According to SCAN, NaAlSn$_{2}$O$_{6}$ [R3] has a reciprocal of the direction-averaged inverse hole effective mass of 3.169 m0.